DFT results

Q: What does PBEsol give for a two-dimensional structure of GaB3N2P2?
A: The IP is 5.14 eV.

Q: What does PBEsol+D3 give for a sheet of Sb2S3 (-1.6% uniaxial strain along a shortest lattice vector)?
A: The IP is 5.49 eV.

Q: What does HLE17 give for a two-dimensional structure of Ge2SeTe (both in-plane lattice constants changed by -1.5%) (remark: doubtful)?
A: The IP is 5.19 eV.

Task: estimate the PBEsol result for a two-dimensional structure of InGa2TeSe2 (+2% in-plane uniaxial strain perpendicular to the shortest lattice vector) (remark: doubtful).
Answer: IP 5.15 eV

Q: What does LDA give for a two-dimensional structure of GeSb2Se4 (remark: doubtful)?
A: The IP is 4.99 eV.

Q: What does PBEsol give for a two-dimensional structure of NbSe2Cl2 (-2% in-plane uniaxial strain perpendicular to the shortest lattice vector)?
A: The IP is 5.24 eV.

Task: estimate the WC result for a two-dimensional structure of Sn2SSe (both in-plane lattice constants changed by +2.25%).
Answer: IP 4.60 eV

Task: estimate the HLE17 result for a two-dimensional structure of InCl3.
Answer: IP 10.05 eV